Simulation summary

CsCdAsSe3 (space group P21/c), Sn-on-As substitution
functional: r2SCAN+rVV10 with HSE06 band edges
no. of unpaired electrons for defect charge +1: 0.00
no. of unpaired electrons for defect charge 0: 1
no. of unpaired electrons for defect charge -1: 0.00

AlAsO4 (space group P3121), Si on As's site
functional: r2SCAN with HSE06 band edges
remark: further charges may be stable
no. of unpaired electrons for defect charge 0: 1
no. of unpaired electrons for defect charge -1: 0.00

zinc tungsten nitride Zn3WN4 (space group Pmn21), native W interstitial
functional: r2SCAN with HSE06 band edges
no. of unpaired electrons for defect charge +6: 0.00
no. of unpaired electrons for defect charge +5: 1
no. of unpaired electrons for defect charge +4: 0.00
no. of unpaired electrons for defect charge +3: 1
no. of unpaired electrons for defect charge +1: 1
no. of unpaired electrons for defect charge 0: 0.00

KNa2BO3 (space group Pmmn), N on O's site, site 4f at 0.54 0.25 0.66
functional: r2SCAN with HSE06 band edges
no. of unpaired electrons for defect charge +1: 0.00
no. of unpaired electrons for defect charge 0: 1
no. of unpaired electrons for defect charge -1: 0.00